Simulation summary

Task: estimate the ωB97M-V/SMD//B3LYP-D4 result for OH⁻ attack on a Si(OH)₃-OSi(OH)₃ cluster representing SiO₂ with Si–O bond rupture in aqueous medium (2 additional explicit water molecules, 1 M etchant, associative mechanism) (remark: this method missed its lab check; the change with temperature is unreliable).
Answer: Gibbs energy barrier at 80 °C (largest rise from the reactants or any minimum reached first) 45.1 kJ/mol and log10 of the Eyring rate per bond in s⁻¹ (80 °C, 1 mol/L of etchant) 6.2

Q: What does transition-state theory on optB88-vdW//r²SCAN+rVV10 give for tetrakis(dimethylamido)zirconium adsorbed on a full inhibitor layer of bis(dimethylamino)dimethylsilane (bound by SiMe2(NMe2)2 → SiC4H12N* + C2H6N*; 1.1 per nm²) on clean TiN (100) facet (10 Pa gas pressure, 1.78 nm² cell) (remark: not checked against measurements; with estimated vibrations)?
A: The log10 of the equilibrium fractional coverage by the intact molecule, ignoring reactions (250 °C) is -6.2.

Q: What does optB88-vdW//rev-vdW-DF2 give for *CH₃CO → *CH₃C + *O over Ir(211) (remark: not checked against measurements)?
A: The reaction energy (each species adsorbed separately) is -0.26 eV.

Task: estimate the harmonic transition-state theory on optB88-vdW//rev-vdW-DF2 result for the reaction RuCp(CO)* → Ru(CO)* + (Cp)* on Ru(10-11) (remark: the same calculation in rev-vdW-DF2 missed its lab check on barriers; DFT didn't follow the whole path).
Answer: log10 of the forward rate constant in s⁻¹ (200 °C) 2.0, log10 of the forward rate constant in s⁻¹ (300 °C) 3.8, log10 of the forward rate constant in s⁻¹ (400 °C) 5.2 and log10 of the backward rate constant in s⁻¹ (300 °C, per site at unit coverages) 3.1

Task: estimate the HSE06 on r²SCAN geometries result for an O atom (bonded to 3 In at 2.08 to 2.17 Å) in reduced-density amorphous InGaZnO₄ (ρ = 4.75 g cm⁻³) (pristine, quenched model 5) (remark: such values missed their lab check; a learned potential made the glass).
Answer: quadrupole coupling C_Q of ¹⁷O 3.58 MHz

Q: What does DFT-HSE06 give for the Y_La defect in hexagonal La₂O₃ (space group #164) (ground-state structure at each charge state q) (remark: the supercell may bias an open shell's anisotropy; not checked against measurements)?
A: The lowest principal value of the elastic dipole (positive if it expands the crystal) (charge -1, Fermi level at the valence band top) is -3.1 eV, the middle principal value of the elastic dipole (positive if it expands the crystal) (charge -1, Fermi level at the valence band top) is -1.5 eV and the highest principal value of the elastic dipole (positive if it expands the crystal) (charge -1, Fermi level at the valence band top) is -1.1 eV.

Q: What does DFT-PBEsol give for t-ZrO₂ (space group P42/nmc) with 6.25% Sc on cation sites, 1.56% compensating V_O and 3.12% uncompensated V_O, each per O site (cell and ions relaxed to zero stress, single Zr₃₀Sc₂O₆₁ SQS cell) (remark: the same calculation in r2SCAN+rVV10 missed its lab check)?
A: The mean static permittivity (at fixed strain) is 45.2, the lowest principal static permittivity (at fixed strain) is 21.8, the middle principal static permittivity (at fixed strain) is 53.1 and the highest principal static permittivity (at fixed strain) is 60.8.

Task: estimate the DFT-r2SCAN result for B at the Ru(0001)/TiN(111) coincidence interface with Ti-terminated TiN (solute on an Ru site 1.6 Å from the interface, one per 1.01 nm², 16:13 cell match, 13.9° rotation, TiN strain 0.3% and 0.3%) (remark: not checked against measurements; an idealized interface, with no sites tried inside the TiN).
Answer: segregation energy from an interstitial site in bulk Ru (negative if bound) -0.45 eV

Task: estimate the HSE06-D3(BJ)//r²SCAN+rVV10 result for the reaction O-H* + hexyne → O-(hexyne·H)* (hexyne = 3-hexyne) on beta-Si₃N₄ (0001) with 6.0 OH and 6.0 NH groups per nm² (1.50 nm² surface unit cell) (remark: r2SCAN+rVV10 missed its lab check on barriers; the slab has a lower form).
Answer: activation barrier (from the adsorbed state) 1.99 eV and transition-state energy (relative to the separated reactants) 1.32 eV

Task: estimate the r²SCAN+rVV10 result for an N atom (bonded to 2 N, and to Mo of the surface) of intact adsorbed benzotriazole on clean (110) surface of molybdenum (surface concentration Γ = 0.89 nm⁻²).
Answer: shortest bond length N-N 1.41 Å, longest bond length N-N 1.51 Å, bond length N-Mo (to the surface) 2.18 Å and height above the adsorbate-free surface's top heavy atom 2.0 Å

Task: estimate the transition-state theory on optB88-vdW//r²SCAN+rVV10 result for the reaction [C4H9O3P]H* + RuO4 → [C4H9O3P]ORuO2(OH)* at a full inhibitor layer of butylphosphonic acid (bound by BuPO3H2 + OH* → PC4H10O3* + H2O; 3.4 per nm²), less one molecule per cell, on OH-terminated amorphous SiO₂ (4.1 OH nm⁻²) (10 Pa gas pressure, 1.45 nm² cell) (remark: not checked against measurements; one patch of a glass that a learned potential made; the slab has a lower form; with estimated vibrations).
Answer: log10 of the net rate per site in s⁻¹, ignoring competing reactions (150 °C) -3.4, log10 of the net rate per site in s⁻¹, ignoring competing reactions (250 °C) -2.6 and log10 of the net rate per site in s⁻¹, ignoring competing reactions (350 °C) -2.6

Task: estimate the DFT (LDA) result for anatase TiO2 with 1 Ce for Ti in 16 formula units (stress-free, space group C2, the ideal anatase cell's axes a ≤ b) (remark: not checked against measurements).
Answer: lattice constant a 3.768 Å, lattice constant b 3.768 Å, lattice constant c 9.641 Å and volume per formula unit 34.23 Å³